{"compound": "sodium silver lead fluoride Na2AgPbF6", "space_group": "R3", "method": "r2SCAN", "formation energy [eV per atom]": -2.30}
{"compound": "NiCo3O8", "space_group": "Cmc21", "method": "r2SCAN+U", "formation energy [eV per atom]": -0.77}
{"compound": "Ge7P12Ra", "space_group": "R-3", "method": "r2SCAN", "formation energy [eV per atom]": -0.22}
{"compound": "thallium aluminum vanadium fluoride TlAlVF6", "space_group": "Imma", "method": "r2SCAN+U", "formation energy [eV per atom]": -3.19}
{"compound": "thallium copper zinc fluoride Tl3CuZn2F9", "space_group": "C2/m", "method": "r2SCAN", "formation energy [eV per atom]": -2.19}
{"compound": "CSb2Y4", "space_group": "I4/mmm", "method": "r2SCAN+rVV10", "formation energy [eV per atom]": -0.98}
{"compound": "Hf6Fe5Ni intermetallic", "space_group": "Immm", "method": "r2SCAN", "formation energy [eV per atom]": -0.18}
{"compound": "GeLaRh6Si3", "space_group": "P-6m2", "method": "r2SCAN", "formation energy [eV per atom]": -0.93}